When a threefold-coordinated C atom with one dangling bond and three Si neighbours, near the interface between SiO2 and the polar (0001) and (000-1) faces of 4H-SiC (model no. 2) (at a depth of 0.9 Å in 4H-SiC, measured from interface 2 between its C face (000-1) and SiO2) is calculated with r²SCAN (remark: one site in one model; shallow levels aren't counted), the thermodynamically stable charge state with E_F at the 4H-SiC valence band maximum is 0.00 e and the thermodynamically stable charge state with the Fermi level at the 4H-SiC CBM is -1 e.